{"compound": "monoclinic ZrO2", "space_group": "P21/c", "system": "Ta on Zr's site next to a vacancy of O, charge 0, spin 1/2, on the O site with 4 Zr at a mean 2.21 Å, about C1 symmetry, nucleus: Zr with 7 O at 2.05 to 2.27 Å, 3.42 Å from the atom with the most spin", "method": "HSE", "remark": "hardly checked against measurements for such a metal; the isotropic part is numerically unsure by about 3 MHz; the isotropic part lacks core polarization", "smallest-magnitude principal value of the ⁹¹Zr hyperfine tensor [MHz]": -7.28, "zirconium-91 principal hyperfine coupling (intermediate in magnitude) [MHz]": -8.14, "zirconium-91 principal hyperfine coupling (largest in magnitude) [MHz]": -8.77}
{"compound": "HfZrO4", "space_group": "Pc", "system": "W on Hf's site next to interstitial H, polar orthorhombic phase, Hf and Zr in alternate (001) planes, charge +1, spin 1, about C1 symmetry, nucleus: Zr with 7 O at 2.03 to 2.27 Å, 3.37 Å from the atom with the most spin", "method": "HSE", "remark": "hardly checked against measurements for such a metal; the isotropic part is numerically unsure by about 3 MHz; the isotropic part lacks core polarization", "smallest-magnitude principal value of the ⁹¹Zr hyperfine tensor [MHz]": -6.92, "zirconium-91 principal hyperfine coupling (intermediate in magnitude) [MHz]": -7.57, "zirconium-91 principal hyperfine coupling (largest in magnitude) [MHz]": -8.31}